Calculated properties

Formula, Symmetry, System, Theory, Remark, Formation energy [eV per atom], expt.
In2NP, P3m1, P3m1 order with 38% unlike pairs, PET-OMat-S (machine-learned potential), -, 0.1, -
GaInN2, P-3m1, -, LDA, doubtful: it includes the strain energy of another functional's geometry, -0.4, -
Hf6C2B, P-31c, -, MS0, doubtful: it includes the strain energy of another functional's geometry, -0.5, -
PdAu2Zn5, I4/mmm, -, PBEsol, -, -0.3, -
YMnIn, C2/m, -, PET-OMat-S (machine-learned potential), -, -0.2, -
Nb2Co3, I4/mmm, -, RPA@r2SCAN, "doubtful: a missing or small moment may come from starting with too little spin, or none", 0.0, -
SmAu2Ge2, I4/mmm, -, PET-OMat-S (machine-learned potential), -, -0.5, -
Sc2TaMn2, Cmmm, -, MACE-MPA-0 (machine-learned potential), -, -0.1, -
WMo2CrC4, Cm, -, HSE06, doubtful: it includes the strain energy of another functional's geometry, 0.0, -
RbCs5As2, P3m1, -, BEEF-vdW, -, -0.3, -
Ba2PdS, R-3m, -, MACE-MPA-0 (machine-learned potential), -, -1.2, -
Zr5NbSi4, P4/m, -, mBEEF, doubtful: it includes the strain energy of another functional's geometry, -0.9, -
VFe, Imma, -, BLYP, doubtful: it includes the strain energy of another functional's geometry, -0.1, -
NpRu2Ge2, I4/mmm, -, r2SCAN, -, -0.5, -
TaS2, P4_2/mnm, -, RPA@r2SCAN, -, -1.1, TaS2 (hexagonal): formation enthalpy = -354 kJ/mol (298 K)
C2H3CuClN, P2_1/m, -, rev-vdW-DF2, -, -0.1, -
GeSSe, Ima2, -, r2SCAN+D3(BJ), -, -0.3, -
TiTa2W4, C2/m, -, WC, doubtful: it includes the strain energy of another functional's geometry, -0.1, -
AsSCl, P-1, -, RPA@r2SCAN, doubtful: it includes the strain energy of another functional's geometry, -0.5, -
YFe2, Fd-3m, -, r2SCAN, doubtful, 0.0, -
Lu4FeMg3, P4/mmm, -, HSE06, -, 0.0, -
TaTiP, Pnma, -, PBEsol, -, -1.0, -
Ba2BiSb3Se8, Cm, -, rev-vdW-DF2, -, -0.8, -
Li2BeSiTe4, P1, -, HSE06, doubtful: it includes the strain energy of another functional's geometry, -0.5, -
PtCo3Al4, P4/mmm, -, r2SCAN, -, -0.7, -
LiVPt2, P4/mmm, -, HSE06, doubtful: it includes the strain energy of another functional's geometry, -0.6, -
Ta4Ru5, I4/mmm, -, r2SCAN, -, -0.3, -
Cu2TiN2, P-3m1, -, r2SCAN+SOC, -, -0.5, -
CaMg2CdTe3Se, Cmcm, -, PBEsol, -, -0.9, -
MgHg2S2Se, Cmc2_1, -, SOGGA11, -, -0.5, -
Rb3NaAu2Sb2, Pm, -, r2SCAN, -, -0.6, -
Cs2NbCl4I2, I4/mmm, -, r2SCAN, -, -1.7, -